{"formula": "LiYPCl", "sg": "R3m", "case": "+2.25% biaxial strain in the (0001) plane, other dimensions held", "xc": "r2SCAN+rVV10", "remark": "doubtful: a control may not isolate what it is meant to, or may not be quite as described", "electron band mass [m0]": 0.90}
{"formula": "CaSrTi2O6", "sg": "P4mm", "xc": "PBEsol", "remark": "doubtful", "electron band mass [m0]": 0.58}